DFT results

Pb6TeS2Se3 [Cm, #8] was studied in r²SCAN, where its mixing enthalpy with respect to Cm Pb2SSe and Cm Pb2TeSe equals 6.013 meV/atom.